With r2SCAN, we obtain for the (310) MgAlSiP₃ surface in C222 (remark: may be polar) a surface energy σ of 0.95 J m⁻².
With r2SCAN, we obtain for the (0001) LiGa₂ surface in P6₂22 a surface energy σ of 0.37 J m⁻².
With r2SCAN, we obtain for the (110) Fe₄Ni₃Cu surface in I4/mmm a surface energy σ of 2.43 J m⁻².
With r2SCAN, we obtain for the (211) Zn₃BeSe₄ surface in P4̄3m a surface energy σ of 0.66 J m⁻².